Simulation summary

## Ga3AlP3Sb (space group Amm2)
r2SCAN+D4 results
calculated widest gap near the Fermi level: 0.517 eV
calculated gap between filled and empty levels: 0.517 eV

## ScNi₂Al₃ (space group No. 194), neutral antisite aluminum on the nickel sublattice, 48-atom cell
HSE06 results
density of states within about 0.4 eV of the Fermi level: 0.299 states/eV per atom

## Sr₂Rh₃PtGa₄ (space group No. 115), gallium-site zinc (site 2 of 3), 1 in 16
PBEsol results
substitution energy: 0.55 eV

## YIr2GaSi (space group P4/nmm)
r2SCAN results
lattice constant a: 4.086 Å
lattice constant c: 10.25 Å

## SrLaAuIn (space group F-43m), Ca substituting for La, 1 in 8
vdW-DF2 results
remark: doubtful: it includes the strain energy of another functional's geometry
substitution energy: 0.08 eV

## RuNi₂Ga₃ (space group No. 123), nickel-site manganese, 1 in 8
LDA results
density of states within about 0.4 eV of the Fermi level: 0.467 states/eV per atom
spin polarisation near the Fermi level: -4.63 %
net spin moment of the cell: 2.271 μB
largest spin moment on one atom: 2.361 μB

## V₄AgGaC₂(11-20) (space group No. 187), 5.8 Å film
WC results
density of states within about 0.2 eV of the Fermi level: 0.782 states/eV per atom

## Ba₂AuO₂I(11-20) (space group No. 166), 8.7 Å film
HSE06 results
mean distance to the nearest neighbour: 2.394 Å
distance between the film's outermost nuclei: 7.302 Å
shortest distance between two atoms: 1.986 Å